First-principles data

Formula	Symmetry	Case	Theory	Remark	Result
amorphous HfO2 with 6.7 OH per nm²	-	reaction C4H9S* + H2O → BuSH + OH* at a full inhibitor layer of butanethiol (bound by BuSH + OH* → C4H9S* + H2O; 3.3 per nm²), 1.19 nm² cell	HSE06-D3(BJ)//r2SCAN+rVV10	r2SCAN+rVV10 missed its lab check on layers' densities and losses; one patch of a glass that a learned potential made	E(separated products) − E(separated reactants) 0.55 eV
monoclinic zirconium(IV) oxide	P21/c	vacancy–hydrogen complex (V(O)–H(i)), charge -2, spin 1/2, on the O site with 4 Zr at a mean 2.21 Å, about C1 symmetry, nucleus: Zr with 1 H at 2.07 Å and 6 O at 2.07 to 2.31 Å, 3.27 Å from the atom with the most spin	DD-PBE0 on HSE06 geometries	not checked against measurements	e²qQ/h (⁹¹Zr) 25.2 MHz
reaction step from Al(CH3)2* and WOF4* to Al(CH3)2F* and WOF3* on the W(110) facet	-	-	harmonic transition-state theory on RPBE//rev-vdW-DF2	only an estimate, as no saddle converged	log10 of the site-normalized forward rate constant in s⁻¹ at unit coverages, 200 °C 10.1; log10 of the site-normalized forward rate constant in s⁻¹ at unit coverages, 300 °C 10.6; log10 of the site-normalized forward rate constant in s⁻¹ at unit coverages, 400 °C 10.9
amorphous SiO2 with 4.1 OH per nm²	-	band of the bend of OH bonded to Si (mixed with the rock of CH3 bonded to N; the higher in wavenumber of 2 such; 2 modes per cell) at the reacting site before the step O-H* + O-Hf(C5H5)(NMe2)2* → (O)2Hf(C5H5)(NMe2)* + HNMe2 (earlier: HfCp(NMe2)3 binds at O-H and loses NMe2 as HNMe2), 1.5 nm² cell	r2SCAN+rVV10	such values missed their lab check in r2SCAN+rVV10; one small patch, and a learned potential made the glass	intensity-weighted mean harmonic frequency 1144 cm⁻¹
bare Ru(0001)	-	reaction HfCl4 → HfCl3* + Cl* at a full inhibitor layer of ethanol (bound by EtOH → C2H5O* + ½ H2; 5.7 per nm²), 1.57 nm² cell	rev-vdW-DF2//r2SCAN+rVV10	not checked against measurements; the inhibitors move aside, over an unknown barrier	adsorbed-product state energy with respect to the isolated reactants -1.83 eV
gaseous Rh(Me-amd)(cod)	-	name: (1,5-cyclooctadiene)(N,N'-dimethylacetamidinato)rhodium	ωB97M-V without VV10//ωB97X-D3(BJ)	-	molecular dipole moment 1.85 D
gas-phase dissociative electron attachment e⁻ + i-C3F7I → CF3CFI + CF3⁻	-	parent molecule: heptafluoro-2-iodopropane	PBE0-D3(BJ)//ωB97X-D3(BJ)	not checked against measurements	thermochemical reaction threshold ΔE(0 K) 1.97 eV
nitrogen interstitial impurity at the Σ3 (111)[1-10] symmetric tilt grain boundary of CsCl-type IrAl	-	most stable interstitial site, solute coverage of 1 atom per 0.62 nm²	r²SCAN	not checked against measurements	segregation energy relative to an interstitial site in bulk IrAl (negative = favourable) -2.52 eV
nickel monoaluminide (NiAl)	Pm-3m	substitutional silicon on the aluminum site	RPBE on r2SCAN geometries	not checked against measurements	solution energy of Si relative to bulk Si and bulk Al 0.37 eV
pristine (001) facet of C54-type TiSi2	-	O atom (bonded to H and C, and to Ti of the surface) of intact adsorbed HCOOH, adsorbed at a surface density of 0.64 × 10¹⁴ per cm²	PBEsol ΔSCF on r2SCAN+rVV10 geometries	its lab check passed, but had no case like this; the thin slab distorts; the surface is metastable, as it has a lower form	O 1s BE (vs. EF, one-point calibration to experiment) 533.96 eV
GaN:S (P6_3mc, N_S = 6.1×10²⁰ cm⁻³, substitutional on 1.39% of the N sublattice)	-	periodic charge-neutral doping, pristine r2SCAN lattice constants, SOC not included	LAK on r2SCAN geometries	not checked against measurements	band velocity renormalization v/v_undoped at the Fermi surface (corrected for Brillouin-zone folding) 0.99; Fermi-surface spectral weight of the unfolded band 98 %; projection of the band onto S atoms at the Fermi surface 0.5 %; projection of the pristine host band onto the atom the dopant replaces, at the Fermi surface 0.9 %
gaseous C2F3I	-	name: trifluoroiodoethylene	r2SCAN-D4//ωB97X-D3(BJ)	-	IP_ad 8.91 eV
fluorine adatom on the silicon-terminated Mo3Si(110) surface	-	-	RPBE//rev-vdW-DF2	the same calculation in rev-vdW-DF2 missed its lab check on binding energies	Gibbs adsorption energy within the harmonic approximation at 200 °C and 10 Pa -3.69 eV; Gibbs adsorption energy within the harmonic approximation at 300 °C and 10 Pa -3.48 eV; Gibbs adsorption energy within the harmonic approximation at 400 °C and 10 Pa -3.28 eV
wurtzite AlN doped with 25% B on the cation sites, with the dopants aligned in continuous columns along the c axis	-	fully relaxed Al36B12N48 supercell	r2SCAN+rVV10	not checked against measurements	cell length a 2.979 angstrom; unit-cell edge c 4.758 angstrom
isolated neutral Mn–Lu diatomic system	-	lowest electronic state found, relative to the separated-atom limit	scalar-relativistic Hartree-Fock	not checked against measurements	V(r = 0.3 Å) 9789.7 eV; V(r = 0.35 Å) 6499.5 eV; V(r = 0.4 Å) 4395.3 eV; V(r = 0.45 Å) 3041.0 eV; V(r = 0.5 Å) 2161.5 eV; V(r = 0.6 Å) 1163.4 eV
gaseous ZnI	-	name: zinc monoiodide	CCSD(T)//ωB97X-D3(BJ)	not checked against measurements	vertical ionisation energy (VIE) 8.28 eV; IP_ad 8.25 eV; electron affinity (adiabatic) 2.32 eV